{"compound": "Pd2Au", "space_group": "Pnma", "method": "r2SCAN", "formation enthalpy [eV per atom]": -0.07}